DFT results

With DFT-r2SCAN, we obtain for Ruddlesden-Popper Ca2MnO4(001) surface (#142) an adsorption energy of HCOO by r2SCAN of -0.39 eV.